Simulation summary

Calculations on H2NaRbS2 (I4/m, tetragonal) with HSE06 hybrid DFT yield a net magnetic moment of 0.00 μB/atom.

With r2SCAN meta-GGA, we obtain for ErNi4As2 (P42/mnm) (remark: 4f moments left out) a net magnetic moment of 0.00 μB/atom.

With r2SCAN meta-GGA, we obtain for P2Rb3Y (Ibam, orthorhombic) a net magnetic moment of 0.00 μB/atom.

With r2SCAN meta-GGA, we obtain for Ba3BiMnF5 (R-3m) a net magnetic moment of 0.00 μB/atom.

Calculations on YScS3 (Pnma) with r2SCAN meta-GGA yield a net magnetic moment of 0.00 μB/atom.

With r2SCAN+U, we obtain for zinc chromate (ZnCrO4) (I-4, tetragonal) a net magnetic moment of 0.00 μB/atom.

With r2SCAN meta-GGA, we obtain for P2Sn2Sr (P-3m1, trigonal) a net magnetic moment of 0.00 μB/atom.

Calculations on Cr2O11Sr4W2 (I4/mmm, tetragonal) with r2SCAN meta-GGA yield a net magnetic moment of 0.00 μB/atom.

With r2SCAN+U, we obtain for KMnMoF6 (Pmmm) a net magnetic moment of 0.00 μB/atom.

Calculations on BiLaMn2O (Cmcm, orthorhombic) with r2SCAN+rVV10 yield a net magnetic moment of 0.00 μB/atom.

With HSEsol, we obtain for CuP3Rb2S9 (P1, triclinic) a net magnetic moment of 0.00 μB/atom.

Calculations on BaBiK (P6_3/mmc, hexagonal) with r2SCAN+rVV10 yield a net magnetic moment of 0.00 μB/atom.

With r2SCAN meta-GGA, we obtain for AcPdSb (F-43m, cubic) a net magnetic moment of 0.00 μB/atom.

Calculations on I6K2Ni (P4/mnc, tetragonal) with r2SCAN+rVV10 yield a net magnetic moment of 0.00 μB/atom.

With r2SCAN meta-GGA, we obtain for LaN5Y4 (R-3m, rhombohedral) a net magnetic moment of 0.00 μB/atom.

With r2SCAN+rVV10, we obtain for potassium tetrafluoronickelate(II) (K2NiF4) (I4/mmm, tetragonal) a net magnetic moment of 0.00 μB/atom.

Calculations on Li4NbNi3O8 (R-3m, rhombohedral) with r2SCAN meta-GGA (remark: the magnetic order is undecided) yield a net magnetic moment of 0.31 μB/atom.

With r2SCAN+U+rVV10, we obtain for CoI6Th (P-1, triclinic) a net magnetic moment of 0.00 μB/atom.

With r2SCAN meta-GGA, we obtain for K2Li2O4Si (P-1, triclinic) a net magnetic moment of 0.00 μB/atom.

Calculations on H2MoS2 (P-6m2, hexagonal) with r2SCAN+rVV10 yield a net magnetic moment of 0.00 μB/atom.

Calculations on Gd2H3LuS3 (P-6m2, hexagonal) with r2SCAN meta-GGA yield a net magnetic moment of 0.00 μB/atom.

With DFT (PBE), we obtain for LaFe2Al2B (P4/mmm) a net magnetic moment of 0.00 μB/atom.

Calculations on ILaLu2O4 (Cmcm, orthorhombic) with DFT (PBE) yield a net magnetic moment of 0.00 μB/atom.

Calculations on SiTa2V3 (P6_3/mmc, hexagonal) with r2SCAN meta-GGA yield a net magnetic moment of 0.00 μB/atom.

With r2SCAN meta-GGA, we obtain for CeHfNi8B2 (P6/mmm) a net magnetic moment of 0.00 μB/atom.

With r2SCAN meta-GGA, we obtain for AgMnO3 (R-3) a net magnetic moment of 0.40 μB/atom.

With r2SCAN+D4, we obtain for Au5S2Se (C2/m, monoclinic) a net magnetic moment of 0.00 μB/atom.

With r2SCAN meta-GGA, we obtain for C3Mo2Ti (P-3m1, trigonal) a net magnetic moment of 0.00 μB/atom.

Calculations on InPt2Ti2 (P4_2/mnm, tetragonal) with r2SCAN meta-GGA yield a net magnetic moment of 0.00 μB/atom.

Calculations on AgF6KNi2 (P4/mmm, tetragonal) with r2SCAN+U yield a net magnetic moment of 0.00 μB/atom.

Calculations on NiO5Sr2Tl (P4/mmm, tetragonal) with r2SCAN meta-GGA yield a net magnetic moment of 0.00 μB/atom.

With r2SCAN+U+rVV10, we obtain for CsFeCl4 (Ama2) a net magnetic moment of 0.00 μB/atom.